Simulation summary

PET-OMat-S (machine-learned potential) run on GeHfSiZr [Pmm2, no. 25] finished: lowest zone-center optical phonon frequency (negative if imaginary) = -61.97 1/cm
r2SCAN run on GaIn2P2Sb [Imm2, no. 44] finished: lowest zone-center optical phonon frequency (negative if imaginary) = 68.55 1/cm
PBEsol run on tetragonal lithium indium oxide, (001) biaxial strain, ε = -3.6% finished: lowest zone-center optical phonon frequency (negative if imaginary) = 132.5 1/cm
PBE run on Al2NP [P3m1, no. 156], (11-20) biaxial strain, ε = +2% finished: lowest zone-center optical phonon frequency (negative if imaginary) = 150.0 1/cm